{"compound": "Mo_3 cluster on α-cristobalite SiO2(101) (2.4 OSiMe3/nm², 2.4 OH/nm²)", "system": "lowest-energy geometry found, no chemical reaction with the support", "method": "r2SCAN+rVV10", "remark": "this method missed its lab check; may include a change of the surface itself; an atom lies within the surface; rests on an intact structure that is metastable against reacting with the surface", "energy per atom above the bulk-metal reference [eV]": 4.08, "binding energy per atom relative to free atoms (positive = bound) [eV]": 1.91}
{"compound": "aqueous-phase rupture of the Si–O linkage by the HF2⁻ ion in tin silicate modeled as the cluster Si(OH)3-OSn(OH)3", "system": "microsolvated by 3 extra waters, 1 mol/L etchant, associative route", "method": "ωB97M-V/C-PCM//B3LYP-D4", "remark": "this method missed its lab check; the metal has fewer neighbors than in many solids, so may react far more easily than its film; the metal may hold too few waters; forms with a further bridge, which can be much lower, were left out", "free energy of activation ΔG_act (25 °C, max. rise from reactants or any prior minimum) [kJ/mol]": 47.8, "log10 of the Eyring rate constant per bond (s⁻¹) at 25 °C and 1 M etchant": 4.4}
{"compound": "(2,4-dimethylpentadienyl)(ethylcyclopentadienyl)ruthenium adsorbed on Si(100)-(2×1), with one H on each dimer atom", "system": "molecular adsorption, coverage 0.85 nm⁻²", "method": "rev-vdW-DF2//r2SCAN+rVV10", "remark": "not checked against measurements", "adsorption energy, defined as E(adsorbate/surface) − E(surface) − E(free adsorbate) [eV]": -0.64}
{"compound": "the aqueous cleavage of the Si-O bond of Si(OSiH3)3-OSiH3 (a cluster model of SiO2) by HF with H3O⁺", "system": "3 further explicit waters, etchant at 1 mol/L, its parts already together, associative path", "method": "ωB97M-V/C-PCM//B3LYP-D4", "remark": "this method missed its lab check; in ωB97M-V/SMD it lies below a neighboring minimum, so is no barrier from that side", "ΔG(separated reactants → TS2) at 25 °C (H transfer) [kJ/mol]": 83.4, "G(TS3, Si-O breaking) − ΣG(isolated reactants) at 25 °C [kJ/mol]": 58.7}
{"compound": "unmodified α-MoO3(010) surface", "system": "ligand transfer O* + COCl2 → O-COCl* + Cl*, which hands Cl to a top Mo atom (originally bonded to 6 O), in-plane supercell area: 1.29 nm2", "method": "ωB97M-V//r2SCAN+rVV10", "remark": "not checked against measurements; the slab may be too thin", "activation barrier relative to the adsorbed state [eV]": 2.09, "transition state energy with respect to the separated reactants [eV]": 1.72, "reverse reaction barrier [eV]": 1.23, "Ea,overall (largest rise from any state to a later one) [eV]": 2.09}
{"compound": "amorphous HfO2 surface with an OH density of 6.7 nm⁻²", "system": "reaction O-H* + Hf(OtBu)4 → O-Hf(OtBu)3* + tBuOH (Hf(OtBu)4 = tetrakis(tert-butoxo)hafnium) at a full inhibitor layer of butylphosphonic acid (bound by BuPO3H2 + OH* → PC4H10O3* + H2O; 3.3 per nm²), less one molecule per cell,, 1.19 nm² supercell, gas pressure 10 Pa", "method": "transition-state theory on r2SCAN+rVV10", "remark": "not checked against measurements; a surface atom is drawn up, over an unknown barrier; one patch of a glass that a learned potential made; the separated products may be too high; with estimated vibrations", "EA (Arrhenius) for volatile product desorption at 250 °C [eV]": 0.84, "log10 of the prefactor of desorption of the gaseous product in s⁻¹ at 250 °C": 19.1, "log10[k_des(product) (s⁻¹)] at 250 °C": 11.0}
{"compound": "an extra O atom in amorphous TiN", "system": "mean over cells, most stable site half filled in equilibrium with ideal triplet O2 gas", "method": "RPBE on rescaled r2SCAN geometries", "remark": "not checked against measurements; a most stable site has a host atom moved to another place, and a lower one may have been missed; a learned potential made the glass", "base-10 logarithm of the gas pressure in bar at 25 °C": -129.7, "base-10 logarithm of the gas pressure in bar at 100 °C": -101.7, "base-10 logarithm of the gas pressure in bar at 400 °C": -52.3}
{"compound": "a 4-atom Fe cluster on Ru(0001)", "system": "lowest form found, unreacted with the surface", "method": "RPBE", "remark": "the same calculation in r2SCAN+rVV10 missed its lab check; a larger cell may hold a lower, longer shape; its magnetic state differs between methods", "binding energy per atom relative to isolated adatoms (positive = bound) [eV]": 0.13, "E_detach (one atom to an isolated adatom) [eV]": 0.22, "energy per atom above the bulk-metal reference [eV]": 0.40, "binding energy per atom relative to free atoms (positive = bound) [eV]": 3.87, "binding energy relative to separate adsorbed clusters of 2 and 2 atoms (positive if bound) [eV]": 0.39}
{"compound": "free-standing (001) slab of monoclinic (P21/c) Hf0.5Zr0.5O2 with 6 cation layers", "system": "Hf and Zr ordered on alternate planes, 1 peroxide-forming O added to each side of the 27 Å² slab cell", "method": "r2SCAN+rVV10", "remark": "not checked against measurements", "layer-averaged bond length for cation layer 1 (layer 1 at the face with the higher vacuum level) [Å]": 2.099, "layer-averaged bond length for cation layer 2 (layer 1 at the face with the higher vacuum level) [Å]": 2.135, "layer-averaged bond length for cation layer 3 (layer 1 at the face with the higher vacuum level) [Å]": 2.133, "layer-averaged bond length for cation layer 4 (layer 1 at the face with the higher vacuum level) [Å]": 2.131, "layer-averaged bond length for cation layer 5 (layer 1 at the face with the higher vacuum level) [Å]": 2.129, "layer-averaged bond length for cation layer 6 (layer 1 at the face with the higher vacuum level) [Å]": 2.113}
{"compound": "hydroxylated m-ZrO2(-111), bridging OH coverage 4.5 nm⁻²", "system": "butylphosphonic acid adsorbed, 1.33 nm² periodic slab model", "method": "r2SCAN+rVV10", "remark": "includes a rearrangement of the surface", "nearest-neighbor distance from the molecule's O to surface Zr [Å]": 2.14, "nearest-neighbor distance from the molecule's H to surface O [Å]": 1.39, "max. Δd/d0 of the molecule's O-H bonds on adsorption [%]": 12, "net Bader charge of the adsorbed molecule [e]": -0.06}
{"compound": "substitution step from [Si(OH)4] + C6H8O7 to [Si(C6H6O7)(OH)2(H2O)] + H2O in water", "system": "ligand, in any protonation state: citrate", "method": "r2SCAN-D4/SMD//B3LYP-D4 with no outer waters", "remark": "not checked against measurements, and ωB97M-V/SMD's mean absolute error on binding constants is 8.1 log units", "log K value for the reaction at 25 °C": -3.4}
{"compound": "wurtzite AlN", "space_group": "P63mc", "system": "Hf on Al's site, charge +1, no free-carrier scattering, 1e20 defects/cm³, averaged over directions", "method": "PBEsol (partly with r2SCAN force constants) + T-matrix and Boltzmann transport", "remark": "the same calculation in r2SCAN missed its lab check on dopants that give free carriers; the defect's scattering is probably a little low", "LTC at 300 K with the defect modelled solely by changes in interatomic force constants [W m-1 K-1]": 211}
{"compound": "NH2NH adsorbed on the Mo(110) surface with 2.3 preadsorbed Cp ligands per nm²", "system": "periodic surface cell of 1.75 square nanometres", "method": "rev-vdW-DF2", "shortest adsorbate-to-substrate N–Mo bond distance [Å]": 2.15, "N-H bond length of the adsorbed species [Å]": 1.03, "intra-adsorbate N–N bond length [Å]": 1.46}
{"compound": "a-InGaZnO4 (low density, 4.75 g/cc)", "system": "In atom (with a share of the trapped electrons; neighbours O at 2.11, 2.13 and 2.21 Å; nearest metal Zn at 2.53 Å; 1.99 Å from the defect) at an O vacancy (charge 0; the missing O was bonded to 1 In and 2 Zn; nearest metals In at 2.0 Å, Zn at 2.2 Å, Zn at 2.6 Å, Ga at 3.1 Å and Ga at 3.3 Å)", "method": "r²SCAN", "remark": "such values missed their lab check, which had only other elements; a learned potential made the glass; includes a lasting rearrangement of the glass; the sign means little, as η is near 1", "¹¹⁵In C_Q [MHz]": -445, "electric-field-gradient (EFG) asymmetry η": 0.90}
{"compound": "the gas-phase dissociation Mo(NtBu)H2 → Mo(NtBu)H + H", "method": "PBE0-D3(BJ)//ωB97X-D3(BJ)", "remark": "not checked against measurements", "BDE(0 K) [eV]": 2.68}
{"compound": "amorphous oxide with a metal composition of In:Ga:Zn = 2:1:1", "system": "In atom (bonded to 6 O; 2.46 Å from the defect) at an O vacancy (charge +2; the missing O was bonded to 3 In; nearest metals In at 2.2 Å, In at 2.5 Å, Ga at 2.7 Å, Zn at 2.7 Å and Zn at 2.8 Å)", "method": "LAK on r2SCAN geometries", "remark": "such values missed their lab check, which had only other elements; a learned potential made the glass; includes a lasting rearrangement of the glass", "¹¹⁵In C_Q [MHz]": 209}